First-principles data

an isolated neutral Ar–Ta atom pair (lowest electronic state found, classical scattering, repulsive part of the potential, vs. center-of-mass energy) was studied in scalar-relativistic PBE0 (remark: not checked against measurements), where its transport cross-section σtr at E = 100 eV equals 4.31 Å², its transport cross-section σtr at E = 300 eV equals 2.62 Å², its transport cross-section σtr at E = 1000 eV equals 1.39 Å² and its transport cross-section σtr at E = 3000 eV equals 0.718 Å².
Within scalar-relativistic Hartree-Fock, an isolated neutral Al–I atom pair (lowest electronic state found, classical scattering, repulsive part of the potential, vs. center-of-mass energy) (remark: not checked against measurements) is found to have a transport cross-section σtr at E = 100 eV of 4.27 Å², a transport cross-section σtr at E = 300 eV of 2.45 Å², a transport cross-section σtr at E = 1000 eV of 1.24 Å² and a transport cross-section σtr at E = 3000 eV of 0.580 Å².
Within scalar-relativistic r2SCAN, an isolated neutral W–Tl atom pair (lowest electronic state found, classical scattering, repulsive part of the potential, vs. center-of-mass energy) (remark: not checked against measurements) is found to have a transport cross-section σtr at E = 100 eV of 5.91 Å², a transport cross-section σtr at E = 300 eV of 3.85 Å², a transport cross-section σtr at E = 1000 eV of 2.28 Å² and a transport cross-section σtr at E = 3000 eV of 1.33 Å².
Within scalar-relativistic CCSD(T), an isolated neutral La–Hg atom pair (lowest electronic state found, classical scattering, repulsive part of the potential, vs. center-of-mass energy) (remark: not checked against measurements) is found to have a transport cross-section σtr at E = 100 eV of 6.05 Å², a transport cross-section σtr at E = 300 eV of 3.94 Å², a transport cross-section σtr at E = 1000 eV of 2.33 Å² and a transport cross-section σtr at E = 3000 eV of 1.31 Å².
an isolated neutral Nb–Re atom pair (lowest electronic state found, classical scattering, repulsive part of the potential, vs. center-of-mass energy) was studied in scalar-relativistic ωB97M-V (remark: not checked against measurements), where its transport cross-section σtr at E = 100 eV equals 4.66 Å², its transport cross-section σtr at E = 300 eV equals 3.20 Å², its transport cross-section σtr at E = 1000 eV equals 1.91 Å² and its transport cross-section σtr at E = 3000 eV equals 1.07 Å².
Within scalar-relativistic PBE0, an isolated neutral Kr–Cs atom pair (lowest electronic state found, classical scattering, repulsive part of the potential, vs. center-of-mass energy) (remark: not checked against measurements) is found to have a transport cross-section σtr at E = 100 eV of 6.09 Å², a transport cross-section σtr at E = 300 eV of 3.57 Å², a transport cross-section σtr at E = 1000 eV of 1.87 Å² and a transport cross-section σtr at E = 3000 eV of 0.978 Å².
an isolated pair of neutral Cu and Ag atoms (lowest electronic state found, classical scattering by the repulsive part of the potential, by centre-of-mass energy) was studied in scalar-relativistic CCSD(T) (remark: not checked against measurements), where its transport cross-section σtr at E = 100 eV equals 4.26 Å².
Within scalar-relativistic Hartree-Fock, an isolated neutral Ni–Se atom pair (lowest electronic state found, classical scattering, repulsive part of the potential, vs. center-of-mass energy) (remark: not checked against measurements) is found to have a transport cross-section σtr at E = 100 eV of 3.66 Å², a transport cross-section σtr at E = 300 eV of 2.32 Å², a transport cross-section σtr at E = 1000 eV of 1.27 Å² and a transport cross-section σtr at E = 3000 eV of 0.646 Å².
Within scalar-relativistic r2SCAN, an isolated neutral Cl–Rb atom pair (lowest electronic state found, classical scattering, repulsive part of the potential, vs. center-of-mass energy) (remark: not checked against measurements) is found to have a transport cross-section σtr at E = 100 eV of 4.23 Å², a transport cross-section σtr at E = 300 eV of 2.45 Å², a transport cross-section σtr at E = 1000 eV of 1.16 Å² and a transport cross-section σtr at E = 3000 eV of 0.553 Å².
Within scalar-relativistic ωB97M-V, an isolated pair of neutral Ni and Kr atoms (lowest electronic state found, classical scattering by the repulsive part of the potential, by centre-of-mass energy) (remark: not checked against measurements) is found to have a transport cross-section σtr at E = 100 eV of 3.69 Å², a transport cross-section σtr at E = 300 eV of 2.35 Å², a transport cross-section σtr at E = 1000 eV of 1.33 Å² and a transport cross-section σtr at E = 3000 eV of 0.678 Å².
Within scalar-relativistic PBE0, an isolated neutral Sr–Au atom pair (lowest electronic state found, classical scattering, repulsive part of the potential, vs. center-of-mass energy) (remark: not checked against measurements) is found to have a transport cross-section σtr at E = 100 eV of 5.18 Å², a transport cross-section σtr at E = 300 eV of 3.38 Å², a transport cross-section σtr at E = 1000 eV of 1.96 Å² and a transport cross-section σtr at E = 3000 eV of 1.08 Å².
an isolated neutral Mg–Sb atom pair (lowest electronic state found, classical scattering, repulsive part of the potential, vs. center-of-mass energy) was studied in scalar-relativistic MP2 (remark: not checked against measurements; less sure, as one determinant describes the pair poorly), where its transport cross-section σtr at E = 100 eV equals 3.79 Å², its transport cross-section σtr at E = 300 eV equals 2.28 Å² and its transport cross-section σtr at E = 1000 eV equals 1.14 Å².
an isolated neutral Al–Zn atom pair (lowest electronic state found, classical scattering, repulsive part of the potential, vs. center-of-mass energy) was studied in scalar-relativistic r2SCAN (remark: not checked against measurements), where its transport cross-section σtr at E = 100 eV equals 2.93 Å², its transport cross-section σtr at E = 300 eV equals 1.75 Å², its transport cross-section σtr at E = 1000 eV equals 0.862 Å² and its transport cross-section σtr at E = 3000 eV equals 0.398 Å².
Within scalar-relativistic ωB97M-V, an isolated neutral Si–Au atom pair (lowest electronic state found, classical scattering, repulsive part of the potential, vs. center-of-mass energy) (remark: not checked against measurements) is found to have a transport cross-section σtr at E = 100 eV of 4.00 Å², a transport cross-section σtr at E = 300 eV of 2.52 Å², a transport cross-section σtr at E = 1000 eV of 1.33 Å² and a transport cross-section σtr at E = 3000 eV of 0.671 Å².
Within scalar-relativistic ωB97M-V, an isolated pair of neutral F and Cr atoms (lowest electronic state found, classical scattering by the repulsive part of the potential, by centre-of-mass energy) (remark: not checked against measurements) is found to have a transport cross-section σtr at E = 100 eV of 2.17 Å², a transport cross-section σtr at E = 300 eV of 1.24 Å², a transport cross-section σtr at E = 1000 eV of 0.618 Å² and a transport cross-section σtr at E = 3000 eV of 0.266 Å².
an isolated neutral Br–Os atom pair (lowest electronic state found, classical scattering, repulsive part of the potential, vs. center-of-mass energy) was studied in scalar-relativistic LDA (remark: not checked against measurements), where its transport cross-section σtr at E = 100 eV equals 4.76 Å², its transport cross-section σtr at E = 300 eV equals 3.15 Å², its transport cross-section σtr at E = 1000 eV equals 1.79 Å² and its transport cross-section σtr at E = 3000 eV equals 0.995 Å².
Within scalar-relativistic r2SCAN, an isolated neutral Ir–Au atom pair (lowest electronic state found, classical scattering, repulsive part of the potential, vs. center-of-mass energy) (remark: not checked against measurements) is found to have a transport cross-section σtr at E = 100 eV of 5.62 Å², a transport cross-section σtr at E = 300 eV of 3.78 Å², a transport cross-section σtr at E = 1000 eV of 2.28 Å² and a transport cross-section σtr at E = 3000 eV of 1.34 Å².
an isolated neutral Kr–Sn atom pair (lowest electronic state found, classical scattering, repulsive part of the potential, vs. center-of-mass energy) was studied in scalar-relativistic LDA (remark: not checked against measurements), where its transport cross-section σtr at E = 100 eV equals 5.17 Å², its transport cross-section σtr at E = 300 eV equals 3.19 Å², its transport cross-section σtr at E = 1000 eV equals 1.78 Å² and its transport cross-section σtr at E = 3000 eV equals 0.928 Å².
Within scalar-relativistic r2SCAN, an isolated pair of neutral N and Y atoms (lowest electronic state found, classical scattering by the repulsive part of the potential, by centre-of-mass energy) (remark: not checked against measurements) is found to have a transport cross-section σtr at E = 100 eV of 2.53 Å², a transport cross-section σtr at E = 300 eV of 1.53 Å², a transport cross-section σtr at E = 1000 eV of 0.723 Å² and a transport cross-section σtr at E = 3000 eV of 0.317 Å².
Within scalar-relativistic r2SCAN, an isolated neutral Ne–Os atom pair (lowest electronic state found, classical scattering, repulsive part of the potential, vs. center-of-mass energy) (remark: not checked against measurements) is found to have a transport cross-section σtr at E = 100 eV of 3.34 Å², a transport cross-section σtr at E = 300 eV of 2.00 Å², a transport cross-section σtr at E = 1000 eV of 1.05 Å² and a transport cross-section σtr at E = 3000 eV of 0.526 Å².
Within scalar-relativistic MP2, an isolated neutral P–Ru atom pair (lowest electronic state found, classical scattering, repulsive part of the potential, vs. center-of-mass energy) (remark: not checked against measurements) is found to have a transport cross-section σtr at E = 100 eV of 3.62 Å², a transport cross-section σtr at E = 300 eV of 2.29 Å², a transport cross-section σtr at E = 1000 eV of 1.16 Å² and a transport cross-section σtr at E = 3000 eV of 0.561 Å².
an isolated neutral Sc–Co atom pair (lowest electronic state found, classical scattering, repulsive part of the potential, vs. center-of-mass energy) was studied in scalar-relativistic PBE0 (remark: not checked against measurements), where its transport cross-section σtr at E = 100 eV equals 2.86 Å², its transport cross-section σtr at E = 300 eV equals 1.79 Å², its transport cross-section σtr at E = 1000 eV equals 0.991 Å² and its transport cross-section σtr at E = 3000 eV equals 0.496 Å².
Within scalar-relativistic PBE0, an isolated pair of neutral Pd and Ir atoms (lowest electronic state found, classical scattering by the repulsive part of the potential, by centre-of-mass energy) (remark: not checked against measurements) is found to have a transport cross-section σtr at E = 100 eV of 5.07 Å², a transport cross-section σtr at E = 300 eV of 3.39 Å², a transport cross-section σtr at E = 1000 eV of 2.02 Å² and a transport cross-section σtr at E = 3000 eV of 1.15 Å².
an isolated pair of neutral Na and Cl atoms (lowest electronic state found, classical scattering by the repulsive part of the potential, by centre-of-mass energy) was studied in scalar-relativistic r2SCAN (remark: not checked against measurements), where its transport cross-section σtr at E = 100 eV equals 2.59 Å², its transport cross-section σtr at E = 300 eV equals 1.39 Å², its transport cross-section σtr at E = 1000 eV equals 0.647 Å² and its transport cross-section σtr at E = 3000 eV equals 0.257 Å².